| formula | space group | case | theory | remark | result |
|---|---|---|---|---|---|
| an isolated pair of neutral La and Hf atoms | - | lowest electronic state found, spin-unrestricted | scalar-relativistic MP2 | unlike r2SCAN's | net number of unpaired spins (0.7 Å apart) 3 |
| gas-phase ligand-exchange reaction Si(CH3)4 + AlCl3 → SiCl(CH3)3 + Al(CH3)Cl2 | - | - | ωB97X-D3(BJ) | - | Si-Cl distance (new bond in the first product) 2.08 Å; Si-Cl Mayer bond order (new bond in the first product) 1.09; Hirshfeld charge on the Si in the first product 0.39 e; Al-C distance (new bond in the second product) 1.93 Å; Al-C Mayer bond order (new bond in the second product) 1.13; Hirshfeld charge on the Al in the second product 0.56 e |
| adsorbed iridium cluster of 3 atoms on clean ZrN(100) | - | lowest in energy among the flat-lying isomers | r2SCAN+rVV10 | - | shortest Ir-Ir distance within the cluster 2.65 Å; shortest distance to a surface N atom 1.99 Å; net Bader charge on the cluster -1.98 e; net Hirshfeld spin moment on the cluster 0.8 μB; adhesion energy against the free cluster frozen in this shape (positive if bound) 12.47 eV |
| gas-phase reaction Ga(OEt) → Ga(OH) + C2H4 | - | - | ωB97M-V//PBE0-D3(BJ) | not checked against measurements | reaction enthalpy at 298 K 50.7 kJ/mol; Gibbs energy of reaction at 298 K and 1 bar 8 kJ/mol; Gibbs energy of reaction at 500 K and 1 bar -23 kJ/mol; Gibbs energy of reaction at 700 K and 1 bar -55 kJ/mol |
| amorphous SiO$_2$ with 4.1 OH per 100 Å² of surface | - | reaction O-H* + HfI4 → O-HfI3* + HI at a full inhibitor layer of bis(dimethylamino)dimethylsilane (bound by SiMe2(NMe2)2 + H* → SiC4H12N* + C2H7N; 2.1 per nm²), A = 1.45 nm² per cell | r2SCAN+rVV10 | one patch of a glass that a learned potential made; the slab has a lower form | reacting H-I distance at the transition state 1.80 Å; reacting Hf-O distance at the transition state 2.04 Å; reacting O-H distance at the transition state (shortest of 3) 1.01 Å; reacting O-H distance at the transition state (longest of 3) 1.58 Å; reacting Hf-I distance at the transition state 2.94 Å |
| the gas-phase ligand exchange Al(CH3CH(CH3)O)(CH3)2 + Si2H6 → AlH(CH3)2 + CH3CH(CH3)OSiH2SiH3 | - | - | PW6B95-D3(BJ)//ωB97X-D3(BJ) | not checked against measurements | reaction enthalpy at 298 K 62.2 kJ/mol |
| clean Co(0001) | - | surface Co atom (bonded to 9 Co, and to I of the adsorbate; level with the adsorbate-free surface's top heavy atom; one of 6 alike) beside reacted SiH2I2 (split into SiH (on Co), H (on Co) and 2 × I (on Co)), surface coverage 1.19 nm⁻² | r2SCAN ΔSCF on r2SCAN+rVV10 geometries | its lab check passed, but had no case like this; its calibration, in a metal, may not carry over; other products may be lower; about the mean of a spin-split line | core-level Co 2p3/2 binding energy (from the Fermi level, calibrated to one measured line) 778.29 eV |
| (-111)-oriented monoclinic ZrO$_2$ after surface hydroxylation (4.5 × 10¹⁴ OH/cm² in bridging sites) | - | Cl atom (bonded to Hf, and to Zr of the surface; one of 2 alike) of intact adsorbed HfCl4, surface coverage 0.75 nm⁻² | PBEsol ΔSCF on r2SCAN+rVV10 geometries | not checked against measurements; a bond of the surface opens | core-level Cl 2p3/2 binding-energy shift (relative to Cl bonded to Hf in gaseous HfCl4) -2.58 eV |
| gaseous Rh(OH)3 | - | name: trihydroxorhodium | r2SCAN-D4//ωB97X-D3(BJ) | - | electronic energy of the triplet relative to the singlet 0.41 eV |
| zinc monoxide | P6$_3$mc | In substituting for Zn at a mixed (a+c) threading dislocation, slip vector 1/3⟨11-23⟩, slip plane (1-100), line sense [0001], minimum-energy core found, single defect in a cell 10.4 Å long along the line | HSE06 on r2SCAN geometries | not checked against measurements | most stable charge state (at the core, Fermi level at mid-gap) 1 e; most stable charge state (in the bulk, Fermi level at mid-gap) 1 e |
| pristine NiSi(010) (Pnma, b < a, c) | - | etch step HCl(g) → Cl (on 2 Ni) + H (on 1 Si) (HCl breaking its H-Cl bond), surface area of 1.13 nm² per cell | transition-state theory on RPBE//r2SCAN+rVV10 | not checked against measurements; the surface is metastable, as it has a lower form | log10 of the rate of crossing the barrier in s⁻¹ (from the gas at 1 Torr, per free site, 600 °C) 2.3 |
| fragmentation of gas-phase CF$_3$CF=CHF into neutral CHFCFCF$_2$ and the atomic fluorine anion upon electron capture | - | parent molecule: (Z)-1,2,3,3,3-pentafluoropropene | CCSD(T)//ωB97X-D3(BJ) | not checked against measurements | thermochemical threshold energy at 0 K 1.76 eV |
| reaction Mo(EtCp)* → Mo* + (EtCp)* on Mo(110) | - | - | r2SCAN+rVV10//rev-vdW-DF2 | the same calculation in rev-vdW-DF2 missed its lab check | activation barrier from the adsorbed reactant 0.32 eV |
| interstitial O in amorphous In-Ga-Zn oxide (In:Ga:Zn = 2:3:1) | - | at a site where it rests at charge 0 as a peroxide ion, with O bonded to In at 2.13 Å, In at 2.19 Å, and O bonded to Ga at 2.00 Å, Zn at 2.01 Å | DD-PBE0 | a learned potential made the glass; not checked against measurements, and a related check on crystals missed; a single hole may be bound too weakly; one site in one model | effective correlation energy U -1.63 eV |
| t-hafnium dioxide | - | O-site B (BO), Δμ$_i$ = 0 for all elements, relative to the elemental phases | hybrid DFT (HSE06) | an unsure finite-size correction; not checked against measurements | formation energy with Fermi level in mid gap 1.22 eV; most stable charge with Fermi level in mid gap 5 e; formation energy with Fermi level at valence band top (charge +5) -14.56 eV |
| SiIN(CH$_3$)$_2$(ads) → SiN(CH$_3$)$_2$(ads) + I(ads) on C54-TiSi$_2$(131) (Si/Ti termination, a < b < c) | - | - | optB88-vdW//rev-vdW-DF2 | not checked against measurements; a bond is so stretched that an adsorbate may be little more than its pieces | reaction energy (each species adsorbed separately) -0.42 eV |
| gaseous Rh(acac)3 | - | acac: acetylacetonate | PBE0-D3(BJ) | - | Rh-O distance (centre to ligand) 1.991 Å; intrinsic atomic orbital charge on the central Rh 1.23 e; Bader charge on the central Rh 1.53 e |
| amorphous InGaZnO$_4$ generated with a cooling rate of 3 K/ps | - | O atom (bonded to 1 In and 2 Ga; 3.53 Å from the defect) at interstitial H (charge +1; as a hydroxyl; nearest metals Zn at 2.4 Å, In at 2.6 Å, In at 2.7 Å, Zn at 2.9 Å and Zn at 3.0 Å) | HSE06 on r2SCAN geometries | such values missed their lab check; a learned potential made the glass | quadrupole coupling C_Q of ¹⁷O 4.51 MHz |
| Ta5N6 | P63/mcm | Cu migration by the interstitial mechanism | PBEsol on r2SCAN geometries | not checked against measurements | migration barrier (within the (001) plane) 3.66 eV; upper bound on the migration barrier (in all three dimensions) 8.94 eV; solution energy at the highest saddle (against bulk Cu) 6.31 eV |
| cyclic CH$_2$CH$_2$CH$_2$CHCH adsorbed on the Ir(111) surface | - | - | rev-vdW-DF2 | this method missed its lab check | adsorption energy (negative if bound) -1.55 eV; formation energy (against CH4(g) and H2(g)) 3.26 eV |
| ditantalum silicide | I4/mcm | off-center Cl on the Ta site | RPBE | not checked against measurements | formation energy relative to that of Cl's most stable site (extreme Ta-rich limit, where a native defect costs no energy) 2.64 eV; formation energy relative to that of Cl's most stable site (extreme Si-rich limit, where a native defect costs no energy) 0.00 eV; formation energy relative to that of Cl's most stable site (chemical potentials midway between their two extremes) 0.00 eV |
| bare bixbyite In$_2$O$_3$(111) surface | - | reaction InCl3(NH3)2* + 3 H* (on O) → In vacancy holding 3 H + InCl3(NH3)2(g) at a top In atom (originally bonded to 5 O), surface area of 1.78 nm² per cell | HSE06-D3(BJ)//r2SCAN+rVV10 | not checked against measurements | desorption energy of the etch product 3.35 eV |
| wz-GaN:Mg,W with 37.5% Mg and 12.5% W as percentages of all cation sites | - | σ = 0, single SQS configuration, Ga$_{24}$Mg$_{18}$W$_6$N$_{48}$ | r2SCAN+rVV10 | - | effective coordination number of N 3.6; mean bond length of N 1.962 Å |
| inward diffusive transport of F at the mixed Al–Ir termination of IrAl(110) | - | 2.0 F atoms/nm², from the lowest-energy site within 2.15 Å below the surface to the lowest-energy site at a depth of 2.15–4.3 Å | RPBE + harmonic transition-state theory on rescaled rev-vdW-DF2 geometries and vibrations | not checked against measurements; a whole plane shifted sideways, so it may depend on the slab's size | log10 of the rate constant in s⁻¹ (200 °C) 5.3; log10 of the rate constant in s⁻¹ (300 °C) 6.6; log10 of the rate constant in s⁻¹ (400 °C) 7.5 |
| Pd in place of one Sc atom 4.9 Å below the Al/Sc-terminated Al3Sc(111) surface | - | - | rev-vdW-DF2 | this method missed its lab check on pure metals | substitution energy (Pd taken from solid Pd, Sc returned to solid Sc) 1.25 eV |
| H/Si(100)-(2×1) (1 H on each dimer atom) | - | ordered monolayer of the alkyne C14H26 (Si-H* + R-C≡CH → Si-CH=CHR*, R = dodecyl), Γ = 3.38 molecules nm⁻², 2/cell | rev-vdW-DF2 | this kind of calculation missed its lab check; such tilts were far too large | mean tilt of the tails from the surface normal 56 degrees |
| Sn$_3$Zr$_5$C | P6$_3$/mcm | r2SCAN-optimized geometry | DFT (r2SCAN) | - | product ρλ of resistivity and mean free path (constant mean free path, along a) 31.8 ×10⁻¹⁶ Ω m²; product ρλ of resistivity and mean free path (constant mean free path, along c) 13.2 ×10⁻¹⁶ Ω m²; product ρλ of resistivity and mean free path (constant mean free path, from the conductivity's mean over directions) 21.7 ×10⁻¹⁶ Ω m² |
| isolated neutral B–Cs atom pair | - | lowest-energy state found, with respect to the isolated atoms | scalar-relativistic MP2 | not checked against measurements; the basis may hold a barely bound electron too tightly | interaction energy (0.15 Å apart) 9035.4 eV; interaction energy (0.45 Å apart) 821.8 eV |
| Ru thermal ALD on Ru(0001) with Ru(DMBD)(CO)$_3$ as precursor, HI as first co-reactant and H$_2$ as second co-reactant | - | doses: 10 Pa for 2 s then 100 Pa for 10 s then 100 Pa for 10 s, with 5 s purges, dmbd: 2,3-dimethylbutadiene | a mean-field microkinetic model on optB88-vdW//rev-vdW-DF2 (worse than guessing on published processes) | this model missed its lab check; the model has no sink for the precursor's carbon, so any that stays limits growth; self-limited growth, with solid C favoured | net Ru growth per cycle (200 °C) 0.50 atoms/nm²; net Ru growth per cycle (300 °C) 1.9 atoms/nm²; net Ru growth per cycle (400 °C) 2.4 atoms/nm² |
| an isolated pair of neutral Mg atoms | - | lowest electronic state found, classical scattering by the repulsive part of the potential, by centre-of-mass energy | scalar-relativistic Hartree-Fock | not checked against measurements | momentum-transfer cross section (at 100 eV) 2.40 Å²; momentum-transfer cross section (at 300 eV) 1.34 Å²; momentum-transfer cross section (at 1000 eV) 0.536 Å²; momentum-transfer cross section (at 3000 eV) 0.212 Å² |
| reaction Sc(SH)$_2$(g) + e⁻ → Sc(SH)⁺(g) + SH⁻(g) + e⁻ | - | - | ωB97M-V//ωB97X-D3(BJ) | not checked against measurements | thermochemical threshold energy at 0 K 7.80 eV |
| C$_2$H$_6$ on the hydroxylated (0001) surface of hexagonal La$_2$O$_3$ carrying 10.0 OH groups per nm² | - | adsorbed without dissociation, 0.83/nm² | RPBE-D3//r2SCAN+rVV10 | not checked against measurements; one of several forms of this termination; the surface is metastable, as it has a lower form | adsorption energy (negative if bound) -0.33 eV |